How well do first-principles methods describe AlBr3 (P21/c)?

Cohesive energy
- lab: 2.95 eV per atom (heats of formation)
- lab: 262 kcal/mol, or 2.84 eV per atom (298 K)
- calculated, r²SCAN+rVV10: 3.27 eV/atom
- calculated, r2SCAN: 3.15 eV/atom
- calculated, RPA, on the r²SCAN+rVV10 structure: 3 eV/atom
- calculated, diffusion Monte Carlo, on the r²SCAN+rVV10 structure: 3.21 eV/atom